Computed values

crystal & symmetry & system & functional & remark & result \\
\hline
TaNbP2 & Imm2 & +2.4% biaxial strain in the (010) plane & SevenNet-0 (machine-learned potential) & without LO-TO splitting & maximum zone-center phonon frequency (no LO-TO splitting) 310 cm^-1 \\
C$_{5}$Ta$_{4}$ & I4/m & - & PW91 & doubtful: it includes the strain energy of another functional's geometry & enthalpy of formation -0.21 eV per atom \\
FeMnNi$_{6}$ & P4/mmm & -3% biaxial strain in (001), no Poisson relaxation & PET-OMat-S (machine-learned potential) & - & strain-induced change in total energy 24.82 meV atom⁻¹; mean biaxial stress (tension positive) -12.93 GPa \\
CoCu$_{2}$S$_{4}$Sn & C2 & - & PET-OMat-S (machine-learned potential) & - & compression modulus 73 GPa \\
Zr2SSe2Te & - & sheet & optB86b-vdW & doubtful & WF 5.28 eV \\
InAl3N4 & P3m1 & - & GGA-PBEsol & - & mean atomic volume 11.6 Å3/atom \\
SnSi4Ge5 & I-4 & - & PET-MAD-S 1.6 (machine-learned potential) & - & compression modulus 72 GPa \\
Mg$_{5}$Zn & P2/m & - & LAK & doubtful & mean density of states in a window of roughly ±0.4 eV centred on E$_{F}$ 0.302 states/eV per atom \\